Within r2SCAN+rVV10, C9H3Cl3N4O5 (#4) is found to have an electron density of states mass of 5.5 m_e, an effective density of conduction states at 300 K of 3.2e+20 per cm³, a distance to the next conduction band of 0.07 eV, a hole mass of 9.8 m_e, a hole density of states mass of 7.4 m_e and an effective density of valence states at 300 K of 5e+20 per cm³.
KAu(IO3)4 (#1) was studied in r2SCAN meta-GGA, where its electron density of states mass equals 9.7 m_e, its effective density of conduction states at 300 K equals 7.6e+20 per cm³, its distance to the next conduction band equals 1.20 eV, its hole mass equals 7.0 m_e, its hole density of states mass equals 9.2 m_e and its effective density of valence states at 300 K equals 7e+20 per cm³.